{"formula": "bare amorphous Al2O3", "case": "reaction Al* + 3 HCl(g) + PMe3(g) → Al vacancy holding 3 H + AlCl3(PMe3)(g) at a top Al atom (originally bonded to 3 O), 1.11 nm² cell", "xc": "RPBE//r²SCAN+rVV10", "remark": "not checked against measurements; one patch of a glass that a learned potential made", "overall reaction energy per removed atom [eV]": -3.04}
{"formula": "Ga1 In1 O4 Zn1", "sg": "P2/m, no. 10", "case": "vanadium-for-gallium substitution, Ga and Zn ordered in rows, charge +1, spin 1/2, about Cs symmetry, nucleus: In with 6 O at 2.14 to 2.22 Å, 3.63 Å from the atom with the most spin, mean of 2 alike", "xc": "DD-PBE0 on HSE06 geometries", "remark": "the isotropic part lacks core polarization", "¹¹⁵In isotropic hyperfine constant [MHz]": 40.1, "¹¹⁵In dipolar hyperfine coupling T (A∥ = A_iso + 2T) [MHz]": 2.15}
{"formula": "a-InZnO (In:Zn = 2:1)", "case": "O atom (bonded to 2 In and 2 Zn; to 2 In and 1 Zn without the defect; 2.96 Å from the defect) at an O vacancy (charge +2; the missing O was bonded to 1 In and 3 Zn; nearest metals Zn at 2.0 Å, Zn at 2.0 Å, Zn at 2.3 Å, In at 2.7 Å and In at 3.3 Å)", "xc": "r2SCAN", "remark": "not checked against measurements; a learned potential made the glass; without the cell's charged background, about 0.2 eV higher per unit of positive charge; with the core hole its sign may differ", "O 1s binding energy shift in the initial-state approximation, relative to the O mean in the pristine film [eV]": 0.01, "initial-state O 1s core-level shift (CLS) from the same atom's binding energy in the pristine structure [eV]": 0.37}
{"formula": "the gas-phase dissociation InMe(OiPr)⁺ → InMe + OiPr⁺ (rearranged)", "xc": "ωB97M-V//ωB97X-D3(BJ)", "remark": "not checked against measurements", "reaction energy for dissociation at 0 K [eV]": 1.11}
{"formula": "single W atom adsorbed on the bare (001) surface of W2N in the tetragonal β-Mo2N structure", "case": "unreacted with the surface", "xc": "RPBE", "remark": "the same calculation in r2SCAN+rVV10 missed its lab check; rests on an intact structure that is metastable against reacting with the surface; the surface is metastable, as it has a lower form", "adsorption energy relative to the isolated gas-phase atom (positive = exothermic) [eV]": 5.16}
{"formula": "the reaction Mo((CH3)3CN)2(CH3NCH2)(N(CH3)2)* → Mo((CH3)3CN)2(N(CH3)2)* + CH3NCH2* on Si-terminated Mo3Si(110)", "xc": "optB88-vdW//rev-vdW-DF2", "remark": "this method puts whole depositions too far uphill", "reaction energy with each species adsorbed separately [eV]": -0.61}
{"formula": "silicon at the coincidence-lattice interface of rhodium (111) with the (0001) face of β-phase Si3N4", "case": "1.56 nm² of interface per solute atom, surface cell ratio 25:3, relative rotation 30°, residual Si3N4 strain 2% / 2%", "xc": "r2SCAN", "remark": "not checked against measurements; an idealized interface, with no sites tried inside the Si3N4; the host has moments that may be an artifact; includes a transfer of charge that parted faces wouldn't have", "free-surface segregation energy of a substitutional solute in bulk rhodium, segregated to the Si3N4 fracture surface (negative if bound) [eV]": 1.48}
{"formula": "amorphous Ta2O5 with 4.7 OH per nm²", "case": "reaction [C5H7O2]* + Ru(tmm)(CO)3 → [C5H7O2]Ru(tmm)(CO)2* + CO (Ru(tmm)(CO)3 = tricarbonyl(trimethylenemethane)ruthenium) at a full inhibitor layer of acetylacetone (enol) (bound by Hacac + OH* → C5H7O2* + H2O; 3.1 per nm²), 1.27 nm² cell", "xc": "r²SCAN+rVV10", "remark": "not checked against measurements; an unconfirmed saddle; one patch of a glass that a learned potential made; the slab has a lower form", "ETS − E(separated reactants) [eV]": 1.55, "activation energy from the adsorbed state [eV]": 2.27}
{"formula": "S substituting for Si at the metastable form of the coincidence interface of Si-terminated NiSi2(111) with N-terminated TiN(111)", "case": "substitution at the most open Si site, coverage one solute per 0.88 nm², 7 and 12 surface cells matched, relative rotation 10.9°, TiN strained -2.8% and -2.8%", "xc": "r2SCAN", "remark": "not checked against measurements; an idealized interface, with no sites tried inside the TiN; the clean interface may be only metastable; the solute relaxes over 1 Å off that site", "E_seg vs. substitutional solute in bulk NiSi2 (E_seg < 0: segregation favored) [eV]": -0.55}
{"formula": "surface-hydroxylated anatase TiO2(001) (4.7 OH_t/nm²)", "case": "surface Ti atom (bonded to 5 O, and to S of the adsorbate; 1.6 Å below the adsorbate-free surface's top heavy atom) beside intact adsorbed EtSH, coverage = 0.78/nm2", "xc": "PBEsol ΔSCF on r²SCAN+rVV10 geometries", "remark": "its lab check passed, but had no case like this; the real surface's full reconstruction is left out; less sure for a transition metal in a compound", "ΔBE(Ti 2p3/2) vs. the substrate peak [eV]": -0.17}
{"formula": "short-circuited metal-insulator-metal stack of hexagonal wurtzite AlN(0001) with NbO2-terminated SrNbO3(001) on both sides", "case": "8 cation layers thick, cubic perovskite SrNbO3 strained to match the film, single domain with abrupt interfaces", "xc": "LDA on r²SCAN+rVV10 geometries", "remark": "the same calculation in r2SCAN+rVV10 missed its lab check; the electrode is strained by up to 5.7%; an electrode reconstructed; includes any change in the interface's bonding", "change in electron barrier height on polarisation reversal (pointing away from the electrode minus towards it) [eV]": 0.36}
{"formula": "free pair of neutral zinc and molybdenum atoms", "case": "lowest-energy electronic state found", "xc": "scalar-relativistic r²SCAN", "ΔE from the lowest to the next-lowest electronic configuration found at R = 0.8 Å [eV]": 0.40, "ΔE from the lowest to the next-lowest electronic configuration found at R = 0.9 Å [eV]": 0.32, "ΔE from the lowest to the next-lowest electronic configuration found at R = 1 Å [eV]": 0.01, "ΔE from the lowest to the next-lowest electronic configuration found at R = 1.1 Å [eV]": 0.24, "ΔE from the lowest to the next-lowest electronic configuration found at R = 1.2 Å [eV]": 0.23, "ΔE from the lowest to the next-lowest electronic configuration found at R = 1.3 Å [eV]": 0.56}
{"formula": "amorphous SiO2 with a surface F density of 4.1 nm⁻²", "case": "reaction F* + SiMe3(NMe2) → NMe2* + SiMe3F (SiMe3(NMe2) = (dimethylamino)trimethylsilane), A = 1.45 nm² per cell", "xc": "r²SCAN+rVV10", "remark": "this method missed its lab check on barriers; one patch of a glass that a learned potential made; the slab has a lower form", "activation energy from the adsorbed state [eV]": 1.10, "ETS − E(separated reactants) [eV]": 0.44}
{"formula": "otherwise hydrogen-terminated 4H-SiC(0001) surface with steps one bilayer high", "case": "reaction Br* + H* → HBr(g) (recombinative desorption) at two neighbouring atoms of a step's edge (C-Br and C-H), A = 2.62 nm² per surface cell", "xc": "ωB97M-V//r²SCAN+rVV10", "remark": "not checked against measurements", "ΔE to the non-interacting products (reaction energy) [eV]": 3.56}
{"formula": "beta-Si3N4", "case": "point defect Au_Si, net magnetization 1 μB (q = 0), 0 μB (q = -1)", "xc": "HISS", "remark": "the spin is unsure; such values missed their lab check", "Franck–Condon shift dFC in charge state 0, from the geometry of charge state -1 [eV]": 0.63, "SHR in charge state 0, from the geometry of charge state -1": 15, "accepting-mode phonon energy ħΩ for charge state 0, along the 0/-1 configuration coordinate [meV]": 31, "Franck–Condon shift dFC in charge state -1, from the geometry of charge state 0 [eV]": 0.69, "SHR in charge state -1, from the geometry of charge state 0": 16, "accepting-mode phonon energy ħΩ for charge state -1, along the 0/-1 configuration coordinate [meV]": 34}
{"formula": "reaction Ir(chd)* + O* → Ir(cyclo[CH2CHCHCHCHCH])* + OH* on Ir(211)", "case": "chd: 1,3-cyclohexadiene", "xc": "rev-vdW-DF2", "remark": "this method puts whole depositions too far uphill", "reaction energy with each species adsorbed separately [eV]": -0.29}
{"formula": "cubic Sc2O3", "case": "point defect Zn_i", "xc": "r2SCAN", "Bader charge of the Zn atom in charge state +2 [e]": 1.24, "Bader charge of the Zn atom in charge state 0 [e]": 0.36, "Bader charge of the Zn atom in charge state -2 [e]": -0.42}
{"formula": "polar orthorhombic (Pca2_1) HfO2, Sc on 6.25% of cation sites, compensating O vacancies on 1.56% of O sites, uncompensated O vacancies on 3.12% of O sites", "case": "σ = 0, Hf30Sc2O61 SQS (one configuration), homogeneous P reversal through P4_2/nmc", "xc": "PBEsol", "remark": "the same calculation in r2SCAN+rVV10 missed its lab check; real films switch at far lower fields", "intrinsic Ec from the steepest slope of the path (forward) [MV/cm]": 15.4, "intrinsic coercive field from the maximum slope of the switching path, backward [MV/cm]": 13.0}
{"formula": "amorphous In-Ga-Zn-O (In:Ga:Zn = 1:2:1)", "case": "Zn atom (bonded to 4 O; 3.06 Å from the defect) at interstitial H (charge -1; as H on metal; nearest metals In at 1.8 Å, Ga at 2.2 Å, Ga at 2.7 Å, Zn at 3.1 Å and In at 3.1 Å)", "xc": "r2SCAN", "remark": "not checked against measurements; a learned potential made the glass; usually not the lowest form at this charge; without the cell's charged background, about 0.2 eV higher per unit of positive charge; with the core hole its sign may differ", "Zn 1s binding energy shift in the initial-state approximation, relative to the Zn mean in the pristine film [eV]": 0.28, "initial-state Zn 1s core-level shift (CLS) from the same atom's binding energy in the pristine structure [eV]": -0.05}
{"formula": "electron-impact dissociative attachment of HCNH gas forming HNC and H⁻", "case": "parent molecule: iminomethyl radical", "xc": "r²SCAN-D4//ωB97X-D3(BJ)", "remark": "not checked against measurements", "thermochemical reaction threshold ΔE(0 K) [eV]": 0.95}
{"formula": "hydroxylated monoclinic HfO2(-111), with 2.3 terminal OH and 2.3 bridging OH per nm²", "case": "band of the C-C stretch of CH bonded to two C (mixed with the bend of CH bonded to two C; the highest in wavenumber of 3 such; 2 modes per cell) at the reacting site after the step OH* + aniline → NHPh* + H2O, 1.3 nm² cell", "xc": "PBEsol", "remark": "not checked against measurements; the product may have lower forms", "infrared intensity I⊥ (per cell, field perpendicular to the surface plane) [km/mol]": 31}
{"formula": "wurtzite GaN with Ca on 16.7% of the cation sites and Hf on 16.7% of the cation sites", "case": "stress-free, one quasi-random Ga32Ca8Hf8N48 cell, single domain", "xc": "r2SCAN", "remark": "not checked against measurements", "33 component of the piezoelectric stress tensor e [C m⁻²]": 1.29, "31 component of the piezoelectric stress tensor e [C m⁻²]": -0.56, "15 component of the piezoelectric stress tensor e [C m⁻²]": -0.27, "clamped-film piezoelectric coefficient e31,f [C m⁻²]": -1.19}
{"formula": "free pair of neutral iodine and tantalum atoms", "case": "CM-frame energies, classical scattering off the repulsive wall of the lowest electronic state found", "xc": "scalar-relativistic LDA", "remark": "not checked against measurements", "momentum-transport cross section for collisions at 100 eV [Å²]": 5.76, "momentum-transport cross section for collisions at 300 eV [Å²]": 3.70, "momentum-transport cross section for collisions at 1000 eV [Å²]": 2.10, "momentum-transport cross section for collisions at 3000 eV [Å²]": 1.18}
{"formula": "polar orthorhombic (Pca2_1) ZrO2, Y on 6.25% of cation sites, compensating O vacancies on 1.56% of O sites, uncompensated O vacancies on 1.56% of O sites", "case": "fully relaxed at zero stress, one Zr30Y2O62 special quasirandom structure, uniform switching path that exchanges the polar and spacer layers", "xc": "HSE06 on r²SCAN+rVV10 geometries", "remark": "not checked against measurements", "energy barrier to polarisation reversal, ΔEb [meV per formula unit]": 30.2}
{"formula": "zincblende AlP", "sg": "F-43m, no. 216", "case": "point defect Cl_P, q = +2, without phonon-carrier scattering", "xc": "PBEsol (partly with r²SCAN force constants) + T-matrix and Boltzmann transport", "remark": "the same calculation in r2SCAN missed its lab check on dopants that give free carriers; the defect's scattering is probably a little low", "critical defect concentration for a 10% drop in κL at 300 K [cm^-3]": 5.5e+18, "critical defect concentration for a 50% drop in κL at 300 K [cm^-3]": 1.2e+20}
{"formula": "bare Ru(0001)", "case": "pentakis(dimethylamido)tantalum adsorbed on a full inhibitor layer of (dimethylamino)trimethylsilane (bound by SiMe3(NMe2) → SiC5H14N* + ½ H2; 1.9 per nm²), less one molecule per cell,, 1.57 nm² cell", "xc": "transition-state theory on rev-vdW-DF2//r²SCAN+rVV10", "remark": "not checked against measurements; with estimated vibrations", "activation energy of non-dissociative desorption at 250 °C (Arrhenius) [eV]": 1.05, "log10(k_des/s⁻¹) for molecular desorption at 150 °C": 7.1, "log10(k_des/s⁻¹) for molecular desorption at 250 °C": 9.5, "log10(k_des/s⁻¹) for molecular desorption at 350 °C": 11.1}
{"formula": "InGaZnO4 (R3m) with Si on 11.1% of the Ga sites (1.4×10²¹ cm⁻³)", "case": "crystal with Ga and Zn in separate layers, periodic array of neutral dopants, at the undoped r2SCAN lattice, no spin-orbit coupling", "xc": "r2SCAN", "remark": "the same calculation in HSE06 missed its lab check", "EF − E_VBM [eV]": 3.082, "increase in the optical gap ΔEg,opt [eV]": 1.346, "optical (conductivity) effective mass of electrons [m0]": 0.471, "unscreened plasma frequency [eV]": 2.00}
{"formula": "the reaction acac* → CH3C(CH)O* + CH3CO* on Si-terminated CoSi2(111)", "case": "acac: acetylacetonate", "xc": "rev-vdW-DF2", "remark": "this method missed its lab check", "activation energy from the adsorbed reactant [eV]": 0.63}
{"formula": "O-site N in amorphous In-Zn mixed oxide ([In]:[Zn] = 5:1)", "case": "charge 0, with N bonded to Zn at 1.94 Å, In at 2.22 Å, In at 2.44 Å, In at 2.45 Å", "xc": "r2SCAN", "remark": "a learned potential made the glass", "Bader effective charge of that N [e]": -1.21}
{"formula": "aqueous cleavage of the B-O bond of [B(OH)3-OH]⁻ by H2O2 (keeping its O-O bond)", "case": "microsolvated by 3 additional H2O, c(etchant) = 1 mol/L, dissociative path", "xc": "ωB97M-V/SMD//B3LYP-D4", "remark": "this method missed its lab check; the change with temperature is unreliable", "Gibbs free energy barrier at 80 °C (largest rise from the reactants or any preceding minimum) [kJ/mol]": 58.7, "log10 of the pseudo-first-order Eyring rate constant per bond in s⁻¹ at 80 °C and 1 mol/L etchant": 4.2}
{"formula": "the gas-phase dissociation GeCl(OH)3 → GeCl(OH)2 + OH", "xc": "B2GP-PLYP-D3(BJ)//ωB97X-D3(BJ)", "remark": "not checked against measurements", "bond strength (BDE, 0 K) [eV]": 4.35}
{"formula": "Pca2₁ ZrO2 with 6.25% La on cation sites, compensated by vacancies on 1.56% of O sites", "case": "(001) film, -3% biaxial strain, Zr30La2O63 SQS cell, single domain, axis 1 = long axis, axis 3 ∥ P (fluorite reference)", "xc": "PBEsol", "remark": "not checked against measurements; functionals disagree widely", "33 component of the piezoelectric stress tensor e [C m⁻²]": -0.48}